First-principles data

diamond cubic Si [Fd3̄m], complex of a Li interstitial defect and a monovacancy (Liᵢ–V_Si), charge +1, spin 1, about Cs symmetry, nucleus: Si with 4 Si at 2.35 to 2.36 Å, 3.66 Å from the atom with the most spin, mean of 2 alike by r2SCAN on HSE06 geometries (remark: the isotropic part lacks core polarization) -> ²⁹Si isotropic hyperfine coupling constant -10.3 MHz, axial spin-dipolar term b of the ²⁹Si A-tensor (A∥ = a_iso + 2b) -2.41 MHz